Simulation summary

According to transition-state theory on ωB97M-V//r2SCAN+rVV10, the reaction C-H* + ZnEt2 → C-ZnEt* + C2H6 (ligand exchange on a hydrogen-ended surface) on diamond(111), with one H on each top C atom (0.88 nm² cell) (remark: not checked against measurements) has a log10 of the rate constant in s⁻¹ from the adsorbed state at 300 °C of -12.4 and a log10 of the rate constant in s⁻¹ from the adsorbed state at 400 °C of -8.7.